First-principles data

Ti2GeO6 (#136), (001)-oriented surface, thickness t = 4.4 Å by HSE06 → calculated band gap 2.90 eV
IrAgPtNiAl4 (#38) by HSE06 → calculated band gap 0.00 eV
SrLaCu2Sb2 (P-3m1) by N12-SX → calculated band gap 0.00 eV
MgLaCuP2 (#156), (11-20)-oriented surface, thickness t = 4.1 Å by GW (G0W0 from r2SCAN) → calculated band gap 2.49 eV
LaCo2 (#191), (11-20)-oriented surface, thickness t = 3.9 Å by r2SCAN → calculated band gap 0.00 eV
HgBi2 (#164), (10-10)-oriented surface, thickness t = 7.8 Å by r2SCAN → calculated band gap 0.00 eV
RuSnPb (#46) by r2SCAN+rVV10 → calculated band gap 0.00 eV
AuCoS2 (#194), (11-20)-oriented surface, thickness t = 8.3 Å by r2SCAN → calculated band gap 0.18 eV
RhSn2, thin (101)-oriented layer, approximately 11 Å thick, with Ga on the outermost Sn sites by HSEsol → calculated band gap 0.00 eV
Sc8PdCu2 (#12), (110)-oriented surface, thickness t = 13.4 Å by HSE06 → calculated band gap 0.00 eV
B5P2AsSb2 (#44), (010)-oriented surface, thickness t = 6.8 Å by r2SCAN+SOC → calculated band gap 0.24 eV
tetragonal CaCl2, (101)-oriented surface, thickness t = 10.4 Å by HSEsol → calculated band gap 6.28 eV; vs observed: bulk CaCl2 (Pnnm): band gap 10.5 eV (single crystal, XPS and quantum yield)
TiNbMoZn (#99), (110)-oriented surface, thickness t = 9.2 Å by r2SCAN → calculated band gap 0.00 eV
BaPd2InGe (#129), (100)-oriented surface, thickness t = 4.5 Å by HSEsol → calculated band gap 0.00 eV
Al2SiSe (#122), (110)-oriented surface, thickness t = 8.0 Å by HSE03 → calculated band gap 1.24 eV
YRu4P2 (P42/mnm), (001) surface, 9.4 Å film by HSE06 → calculated band gap 0.00 eV